Computed values

Q: What does hybrid DFT (HSE06) give for KIBr2 [P6_3/mmc, hexagonal]?
A: The theoretical energy gap is 2.98 eV.

Task: estimate the hybrid DFT (HSE06) result for Au2CdSiSe4 [I-42m, tetragonal].
Answer: E_f -0.31 eV/atom

Task: estimate the DFT (r2SCAN) result for PbMgSSe [P-4m2] (on the lattice of CdMgSSe).
Answer: theoretical energy gap 0.39 eV

Q: What does MACE-MPA-0 (machine-learned potential) give for NbCu5 [Cmmm]?
A: The E_f is 0.11 eV/atom.